DFT results

formula; case; functional; remark; result
CO2 on bare θ-TaN(0001) with an Ta outermost layer; not dissociated, surface concentration 1.12E14 cm-2; r²SCAN+rVV10; "the surface is metastable, as it has a lower form; at best metastable, as a reacted form is lower in r2SCAN+rVV10"; "Q_Bader(adsorbate), net -1.56 e; Δφ upon adsorption 0.22 eV"
SiH3CH3 adsorbed on the silicon-terminated (112) face of tetragonal MoSi2 already covered with 19.4 molybdenum atoms per square nanometer; slab cell with a surface area of 1.24 nm²; rev-vdW-DF2; "an adsorbed state may be short-lived; it may split as it lands"; "adsorbate net charge from Bader charge analysis -0.58 e; work function shift upon adsorption 0.20 eV; highest harmonic vibrational frequency of the adsorbate 3031 cm^-1"
TiCpCl3 adsorbed on Al-terminated γ-TiAl(110) precovered with 5.8 C2H5 per nm²; 1.37 nm² cell; rev-vdW-DF2; "the surface itself rearranges; may include a further rebuilding of the surface"; "adsorbate net charge from Bader charge analysis -0.05 e; work function shift upon adsorption 0.17 eV; highest harmonic vibrational frequency of the adsorbate 3169 cm^-1"
CH3O adsorbed on Rh(111) precovered with 2.5 Me-amd per nm²; 1.57 nm² cell, Me-amd: N,N'-dimethylacetamidinate; rev-vdW-DF2; -; "adsorbate net charge from Bader charge analysis -0.48 e; work function shift upon adsorption -0.02 eV; highest harmonic vibrational frequency of the adsorbate 2923 cm^-1"
atomic Cl adsorbed on Co/Si-terminated CoSi(100) precovered with 1.9 (EtCp) per nm²; slab cell with a surface area of 1.56 nm²; rev-vdW-DF2; -; "adsorbate net charge from Bader charge analysis -0.58 e; work function shift upon adsorption 0.27 eV; highest harmonic vibrational frequency of the adsorbate 250 cm^-1"
Si-terminated IrSi(011) (axes b < a < c) with 19.1 Ir per nm² preadsorbed plus adsorbed atomic I; slab cell with a surface area of 1.57 nm²; rev-vdW-DF2; the surface itself rearranges; "adsorbate net charge from Bader charge analysis 0.06 e; work function shift upon adsorption -0.24 eV; highest harmonic vibrational frequency of the adsorbate 113 cm^-1"
Si3H8* on Si-terminated NiSi2(111) precovered by CH2CHCH2* at 5.2 nm⁻²; slab cell with a surface area of 1.15 nm²; rev-vdW-DF2; "the surface itself rearranges; the layer has a lower arrangement that the search missed; the search may have missed a lower arrangement of the layer"; "adsorbate net charge from Bader charge analysis 0.01 e; work function shift upon adsorption 0.03 eV; highest harmonic vibrational frequency of the adsorbate 2160 cm^-1"
CCHCHC(C)C adsorbed on Ir(211) precovered with 3.7 O per nm²; 1.09 nm² cell; rev-vdW-DF2; -; "adsorbate net charge from Bader charge analysis -0.69 e; work function shift upon adsorption -0.64 eV; highest harmonic vibrational frequency of the adsorbate 3104 cm^-1"
Cu(P(CH3)3)Cp adsorbed on Al-terminated θ-CuAl2(001) precovered with 6.0 C2H5 per nm²; slab cell with a surface area of 1.83 nm²; rev-vdW-DF2; the search may have missed a lower arrangement of the layer; "adsorbate net charge from Bader charge analysis 0.03 e; work function shift upon adsorption -0.03 eV; highest harmonic vibrational frequency of the adsorbate 3150 cm^-1"
SiH2(NHtBu)2 adsorbed on bare Pt(111); not dissociated, surface concentration 0.60E14 cm-2; r²SCAN+rVV10; at best metastable, as a reacted form is lower in r2SCAN+rVV10; "Q_Bader(adsorbate), net 0.16 e; Δφ upon adsorption -0.61 eV"
SiH3SiH2 adsorbed on Ru/Si-terminated CsCl-type RuSi(110) precovered with 3.1 PF3 per nm²; slab cell with a surface area of 0.97 nm²; rev-vdW-DF2; an adsorbate has partly split; "adsorbate net charge from Bader charge analysis 0.49 e; work function shift upon adsorption -0.11 eV; highest harmonic vibrational frequency of the adsorbate 2191 cm^-1"
H2O adsorbed on Ru(10-15) precovered with 5.9 C2H5 per nm²; 1.35 nm² cell; rev-vdW-DF2; "the layer has a lower arrangement that the search missed; the search may have missed a lower arrangement of the layer"; "adsorbate net charge from Bader charge analysis -0.06 e; work function shift upon adsorption 0.05 eV; highest harmonic vibrational frequency of the adsorbate 3695 cm^-1"
HCHO adsorbed on Mo(110) precovered with 1.1 PhMe per nm²; slab cell with a surface area of 1.75 nm²; rev-vdW-DF2; -; "adsorbate net charge from Bader charge analysis -1.02 e; work function shift upon adsorption -0.08 eV; highest harmonic vibrational frequency of the adsorbate 2938 cm^-1"
Ni(EtCp)2 adsorbed on Al/Ni-terminated NiAl(110) precovered with 21.9 Ni per nm²; slab cell with a surface area of 1.64 nm²; rev-vdW-DF2; the program warned about an electronic state; "adsorbate net charge from Bader charge analysis 0.21 e; work function shift upon adsorption -1.42 eV; highest harmonic vibrational frequency of the adsorbate 3153 cm^-1"
BCl3 on AlN(10-10) with every top Al capped by one OH and every top N capped by one H; not dissociated, surface concentration 1.08E14 cm-2; r²SCAN+rVV10; "the surface is metastable, as it has a lower form; a bond of the surface opens"; "Q_Bader(adsorbate), net 0.00 e; vacuum-level change caused by the adsorbate 1.28 eV"
adsorbed SiH3 on the Ni-terminated δ-phase Ni2Si(100) slab (lattice parameters b < a < c) with a preadsorbed CH2CHCH2 coverage of 2.9 nm⁻²; slab cell with a surface area of 1.05 nm²; rev-vdW-DF2; the layer rearranges into a higher form than its reference, and a lower one may exist; "adsorbate net charge from Bader charge analysis 0.06 e; work function shift upon adsorption 0.06 eV; highest harmonic vibrational frequency of the adsorbate 2107 cm^-1"
CH3CH2CH2 on Al-terminated D0₂₃-ZrAl3(110); -; rev-vdW-DF2; -; "adsorbate net charge from Bader charge analysis -0.74 e; ΔΦ upon adsorption (1 adsorbate per 1.47 nm²) -0.02 eV; highest harmonic vibrational frequency of the adsorbate 3000 cm^-1"
atomic H on CH3-precovered (6.6 nm⁻²) Al/Co-terminated CoAl(110); slab cell with a surface area of 0.91 nm²; rev-vdW-DF2; -; "adsorbate net charge from Bader charge analysis -0.48 e; work function shift upon adsorption -0.09 eV; highest harmonic vibrational frequency of the adsorbate 1153 cm^-1"
NH2 on the bare niobium (110) surface; not dissociated, surface concentration 0.81E14 cm-2; r²SCAN+rVV10; -; "Q_Bader(adsorbate), net -0.66 e; Δφ upon adsorption -0.34 eV; adsorbate magnetic moment, Hirshfeld spin analysis, magnitude 0.00 Bohr magnetons"
CF2 adsorption on TiN(111) carrying a complete F overlayer in the positions of the next N plane; not dissociated, surface concentration 1.08E14 cm-2; r²SCAN+rVV10; "an idealized termination; a bond of the surface opens"; "Q_Bader(adsorbate), net -0.27 e; Δφ upon adsorption 0.19 eV"
W(CO)6 adsorbed on fluorinated rutile TiO2(110), with 5.2 terminal F and 5.2 bridging F per nm²; coverage 0.87 per nm², intact; r²SCAN+rVV10; "the gap nearly closes, so it's sensitive to the cell and method; the surface is metastable, as it has a lower form"; "Q_Bader(adsorbate), net 0.10 e; vacuum-level change caused by the adsorbate -0.32 eV"
Ni(tmeda)Cl2 adsorbed on Ni/Si-terminated NiSi(111) precovered with 7.8 Ni per nm²; 1.54 nm² cell, tmeda: tetramethylethylenediamine; rev-vdW-DF2; "an adsorbed state may be short-lived; it may split as it lands"; "adsorbate net charge from Bader charge analysis -0.36 e; work function shift upon adsorption -1.07 eV; highest harmonic vibrational frequency of the adsorbate 3055 cm^-1"
SiH2(NEt2)2 adsorbed on bare In0.5Ga0.5As(110); not dissociated, surface concentration 0.51E14 cm-2; r²SCAN+rVV10; the alloy is an ordered stand-in; "Q_Bader(adsorbate), net 0.04 e; vacuum-level change caused by the adsorbate -0.76 eV"
WBr5 adsorbed on Si-terminated tetragonal WSi2(112) precovered with 3.2 N(CH3)2 per nm²; 1.24 nm² cell; rev-vdW-DF2; -; "adsorbate net charge from Bader charge analysis -1.25 e; work function shift upon adsorption 0.89 eV; highest harmonic vibrational frequency of the adsorbate 207 cm^-1"